Simulation summary

rev-vdW-DF2 run on hydroxylated α-cristobalite SiO2(101) (single silanols, 4.9 OH/nm²), band of the antisymmetric N-C stretch of CH3 bonded to N (mixed with the rock of CH3 bonded to N; the lower in wavenumber of 2 such; one mode per cell) at the reacting site after the step O-H* + HfCp(NMe2)3 → O-Hf(C5H5)(NMe2)2* + HNMe2, 1.6 nm² cell (remark: such values missed their lab check in r2SCAN+rVV10; the product may have lower forms) finished: vibrational frequency in the harmonic approximation = 1108 cm-1